DFT results

| Formula | Case | Method | Mean density of states in a window of roughly ±0.2 eV centred on E<sub>F</sub> [states/eV per atom] |
|---|---|---|---|
| TeZr<sub>3</sub> | (110) thin film, roughly 10 Å in thickness, outermost Te sites occupied by S | hybrid DFT (HSE06) | 0.761 |